Simulation summary

Crystal & Space group & Theory & Theoretical band gap [eV] \\
\hline
Ca2Zn5O7 & R3m, #160 & r2SCAN & 1.33 \\